{"compound": "Sb4Sc7Zr", "space_group": "I-42m, No. 121", "method": "PET-OMat-S (machine-learned potential)", "ΔH_f [eV atom⁻¹]": -0.76}
{"compound": "BiIn3O16Ta4", "space_group": "P1, No. 1", "method": "DFT (PBEsol)", "ΔH_f [eV atom⁻¹]": -2.34}
{"compound": "RbSe4TeTl", "space_group": "Cm, No. 8", "method": "DFT (PBEsol)", "ΔH_f [eV atom⁻¹]": -0.39}
{"compound": "Mo2P3", "space_group": "P-6m2, No. 187", "method": "r2SCAN+SOC", "ΔH_f [eV atom⁻¹]": -0.61}
{"compound": "GdTeCl", "space_group": "P4/nmm", "method": "SevenNet-l3i5 (machine-learned potential)", "ΔH_f [eV atom⁻¹]": -1.80}
{"compound": "IrRh3", "space_group": "I4/mmm, No. 139", "method": "r2SCAN meta-GGA", "ΔH_f [eV atom⁻¹]": -0.02}
{"compound": "CuKS", "space_group": "Cmcm, No. 63", "method": "MACE-MPA-0 (machine-learned potential)", "ΔH_f [eV atom⁻¹]": -0.71}
{"compound": "Al2In3P4Sb", "space_group": "R3m, No. 160", "method": "DFT (PBEsol)", "ΔH_f [eV atom⁻¹]": -0.23}
{"compound": "Ge3SiSn4", "space_group": "P3m1, No. 156", "method": "r2SCAN+D3(BJ)", "ΔH_f [eV atom⁻¹]": 0.07}
{"compound": "AuLaS3Sr", "space_group": "Cmcm, No. 63", "method": "HSE06 hybrid DFT", "ΔH_f [eV atom⁻¹]": -1.76}
{"compound": "CaLa2Ru", "space_group": "P4/mmm, No. 123", "method": "DFT (PBEsol)", "ΔH_f [eV atom⁻¹]": -0.05}
{"compound": "Ga2RhSc3", "space_group": "P4/mmm, No. 123", "method": "r2SCAN meta-GGA", "ΔH_f [eV atom⁻¹]": -0.81}
{"compound": "ZrTi2InC", "space_group": "P4/mmm", "method": "N12", "ΔH_f [eV atom⁻¹]": -0.58}
{"compound": "Au2Si2Y", "space_group": "I4/mmm, No. 139", "method": "DFT (PBEsol)", "ΔH_f [eV atom⁻¹]": -0.65}
{"compound": "AlAs4B3", "space_group": "Cm, No. 8", "method": "r2SCAN meta-GGA", "ΔH_f [eV atom⁻¹]": -0.06}
{"compound": "SeTe3Ti4", "space_group": "C2, No. 5", "method": "PET-OMat-S (machine-learned potential)", "ΔH_f [eV atom⁻¹]": -0.72}